First-principles data

DFT-PBEsol predicts that hexagonal YPt5 (P6/mmm) has a crystallographic density D_x of 16.64 g/cm^3, a ⟨d_NN⟩ of 2.719 Å, a unit-cell edge length a of 5.275 Å, a unit cell dimension c of 4.407 Å and a ⟨d_NN⟩ (Y site, 18-fold coordination) of 3.306 Å.
DFT-PBEsol predicts that silicon has a crystallographic density D_x of 2.323 g/cm^3, a ⟨d_NN⟩ of 2.354 Å, a unit-cell edge length a of 5.436 Å and a ⟨d_NN⟩ (Si site, 4-fold coordination) of 2.354 Å. Measurements on it find a density of 2.33 g/cm³ (cubic, 298 K) and a = 5.431 Å (diamond cubic, 300 K).
DFT-PBEsol predicts that orthorhombic antimony trifluoride (Pnma) has a crystallographic density D_x of 4.868 g/cm^3, a ⟨d_NN⟩ of 2.011 Å, a unit-cell edge length a of 7.820 Å, a unit-cell parameter b of 7.265 Å, a unit cell dimension c of 4.294 Å and a ⟨d_NN⟩ (Sb site, 9-fold coordination) of 2.572 Å. Experimentally, SbF3 (Ama2) has a density of 4.38 g/cm³ (288 to 298 K).
DFT-PBE gives monoclinic KAgH2O2 (Pm) a crystallographic density D_x of 3.471 g/cm^3, a ⟨d_NN⟩ of 1.483 Å, a unit-cell edge length a of 3.256 Å, a unit-cell parameter b of 4.085 Å, a unit cell dimension c of 6.703 Å and a lattice angle β of the conventional cell of 103.7 °.
DFT-PBE gives Sn (Pm-3m) a crystallographic density D_x of 6.744 g/cm^3, a ⟨d_NN⟩ of 3.080 Å, a unit-cell edge length a of 3.080 Å and a ⟨d_NN⟩ (Sn site, 6-fold coordination) of 3.080 Å. As measured, Sn (white tin (tetragonal), I41/amd) has a density of 7.31 g/cm³.
DFT-r2SCAN gives monoclinic Al2SiGeO7 (Cm) a crystallographic density D_x of 3.862 g/cm^3, a ⟨d_NN⟩ of 1.699 Å, a unit-cell edge length a of 6.333 Å, a unit-cell parameter b of 7.813 Å, a unit cell dimension c of 4.924 Å and a lattice angle β of the conventional cell of 109.7 °.
PBE+D3(BJ) gives trigonal ordered NbS1.5Se0.25Te0.25 (P3m1) a crystallographic density D_x of 5.394 g/cm^3, a ⟨d_NN⟩ of 2.502 Å, a unit-cell edge length a of 3.353 Å, a unit cell dimension c of 24.36 Å and a ⟨d_NN⟩ (Nb site, 6-fold coordination) of 2.524 Å.
PBE+D3(BJ) predicts that orthorhombic AlB7As8 (Imm2) has a crystallographic density D_x of 3.964 g/cm^3, a ⟨d_NN⟩ of 1.982 Å, a unit-cell edge length a of 3.447 Å, a unit-cell parameter b of 28.17 Å, a unit cell dimension c of 6.058 Å and an average first-shell bond length around the As site of 1.986 Å.
rev-vdW-DF2 gives Zr2S3Se (P3m1) a crystallographic density D_x of 4.224 g/cm^3, a ⟨d_NN⟩ of 2.587 Å, a unit-cell edge length a of 3.686 Å, a unit cell dimension c of 11.95 Å and a ⟨d_NN⟩ (Zr site, 6-fold coordination) of 2.599 Å.
DFT (LDA) gives orthorhombic ordered PbTi0.5Zr0.5O3 (Pmm2) a crystallographic density D_x of 8.236 g/cm^3, a ⟨d_NN⟩ of 2.016 Å, a unit-cell edge length a of 3.963 Å, a unit-cell parameter b of 7.862 Å, a unit cell dimension c of 4.203 Å and a ⟨d_NN⟩ (Zr site, 6-fold coordination) of 2.067 Å.
DFT-r2SCAN predicts that monoclinic Ir2Ni6TiSi3 (Pm) has a crystallographic density D_x of 10.20 g/cm^3, a ⟨d_NN⟩ of 2.346 Å, a unit-cell edge length a of 5.122 Å, a unit-cell parameter b of 3.762 Å, a unit cell dimension c of 7.342 Å and a lattice angle β of the conventional cell of 90.79 °.
DFT-PBEsol gives tetragonal ordered Ge0.2Si0.8C (I-4) a crystallographic density D_x of 3.827 g/cm^3, a ⟨d_NN⟩ of 1.894 Å, a unit-cell edge length a of 6.952 Å, a unit cell dimension c of 4.399 Å and a ⟨d_NN⟩ (Ge site, 4-fold coordination) of 1.972 Å.
DFT-r2SCAN predicts that cubic ordered Mg0.5Zn0.5Ga2O4 (F-43m) has a crystallographic density D_x of 5.666 g/cm^3, a ⟨d_NN⟩ of 1.978 Å, a unit-cell edge length a of 8.350 Å and a ⟨d_NN⟩ (Ga site, 6-fold coordination) of 1.998 Å.
DFT-PBE gives TaV2MoS6 (R3) (remark: doubtful) a crystallographic density D_x of 5.458 g/cm^3, a ⟨d_NN⟩ of 2.413 Å, a unit-cell edge length a of 5.911 Å, a unit cell dimension c of 17.23 Å and a ⟨d_NN⟩ (S site, 4-fold coordination) of 2.442 Å.
DFT-PBE predicts that gray As (R-3m) has a crystallographic density D_x of 5.510 g/cm^3, a ⟨d_NN⟩ of 2.555 Å, a unit-cell edge length a of 3.818 Å, a unit cell dimension c of 10.73 Å and a ⟨d_NN⟩ (As site, 6-fold coordination) of 2.865 Å. In experiments on it, the density is 5.72 g/cm³ (A7, 298 K) and a = 3.76, c = 10.555 Å (arsenic structure, 299 K, X-ray diffraction).
PBE+D3(BJ) predicts that MoSSe (P-6m2) (P-6m2 order with 5% unlike pairs) has a crystallographic density D_x of 6.202 g/cm^3, a ⟨d_NN⟩ of 2.454 Å, a unit-cell edge length a of 3.211 Å and a unit cell dimension c of 24.82 Å.